DFT-PBE run on La5NiPb3 (space group P63/mcm) finished: largest spin moment on one atom = 0.000 μB
PBE+U run on KAuFeF5 (space group Imma) finished: largest spin moment on one atom = 4.380 μB